We ran transition-state theory on HSE06-D3(BJ)//r2SCAN+rVV10 with a ωB97M-V cluster correction on the reaction O-H* + MgCp2 → O-Mg(C5H5)* + CpH (first ligand exchange) on a-SiO2 slab with a surface OH concentration of 4.1 per nm² (periodic cell with a 1.45 nm² cross section) (remark: r2SCAN+rVV10 missed its lab check on barriers; a higher saddle may lie on the way; one patch of a glass that a learned potential made; the reference surface relaxed to a lower form) and found that its log10 of the rate constant (s⁻¹) for reaction from the adsorbed state at 100 °C is 11.3, its log10 of the rate constant (s⁻¹) for reaction from the adsorbed state at 200 °C is 11.8 and its log10 of the rate constant (s⁻¹) for reaction from the adsorbed state at 300 °C is 12.1.